DFT results

1. Ba9Ge4O (I4/m): r2SCAN energy above hull (E_hull) 31 meV/atom, cohesive energy 3.54 eV atom⁻¹, density 5.03 g/cm³
2. tetragonal GaAu₅Sr (I-4m2): r2SCAN real part ε_1 of the complex permittivity for 633 nm light -7.5, optical dielectric constant (imaginary part, 633 nm) 20